formula	symmetry	theory	nearest-neighbour Ga–Sn distance [angstrom]	first-neighbor distance r(Sn–Sn) [angstrom]	nearest-neighbour Ca–Sn distance [angstrom]
Ca3GaSn3	C2/m	r2SCAN	2.78	2.92	3.18